[B1WC] Cs₂MnBr₆ [Fm3̄m], manganese-site niobium (NbMn), 1/4 substitution: computed widest gap near the Fermi level = 0.582 eV, net spin moment of the cell = 10 μB, largest spin moment on one atom = 3.651 μB
[optB88-vdW] ScNi₂B [P3₂12], nickel-site silver (AgNi), 1/18 substitution: computed gap between filled and empty levels = 0.000 eV
[SevenNet-0+D3(BJ) (machine-learned potential)] MgHgS₂ [Pmc2₁] (remark: without LO-TO splitting): highest zone-center phonon frequency = 336 cm-1
[r2SCAN+SOC] ThIr₂Ge₂ [P4/nmm], neutral thorium vacancy (VTh), 40-atom supercell, referenced to the pure elements (remark: doubtful: it includes the strain energy of another functional's geometry): formation energy = 4.8 eV